Calculated properties

Q: What does hybrid DFT (HSE06) give for a B monovacancy (VB) in h-BN (at the measured lattice, charge -2, spin 1/2, about Cs symmetry, nucleus: B with 3 N at 1.39 to 1.47 Å, 1.39 Å from the atom with the most spin, mean of 2 alike) (remark: in a test radical the isotropic part was over 25% off the all-electron value)?
A: The isotropic ¹¹B hyperfine coupling constant is -7.89 MHz and the axial part b of the boron-11 hyperfine tensor (where A∥ = a + 2b) is 3.36 MHz.

Task: estimate the LAK on r²SCAN geometries result for In2O3:Ta (Ia-3, [Ta] = 9.5×10²⁰ cm⁻³, 3.12% of In sites) (neutral dopant in a periodic supercell, site coordinated by 6 O, undoped r2SCAN lattice parameters, site symmetry 2, without SOC) (remark: not checked against measurements; another form is close in energy, and other methods may prefer it).
Answer: dopant-induced VB edge shift (host-core reference) -0.077 eV, Bloch character retained by the valence band edge 89 %, Ta contribution to the valence band maximum 0.0 %, doping-induced conduction band edge shift (aligned at the host cores) -0.009 eV, unfolded weight at the conduction band edge Ec 99 % and CBM weight on Ta 0.8 %